DFT results

BiInO4 (P2/c) by DFT-r2SCAN => ρ_calc 8.22 g/cc, energy above the lowest-energy combination of other phases 28 meV per atom, atomization energy per atom 3.97 eV atom⁻¹
Na2Ca6Mn8Si15H3O42(BO3) (P1) by r2SCAN+U => ρ_calc 3.38 g/cc, energy above the lowest-energy combination of other phases 35 meV per atom
HoPaO4 (P4/mmm) by DFT-r2SCAN => ρ_calc 10.01 g/cc
ε-GaSe by optB86b-vdW => ρ_calc 4.96 g/cc, energy above the lowest-energy combination of other phases -69 meV per atom; vs experimental value: GaSe (phase not stated): density 5 g/cm³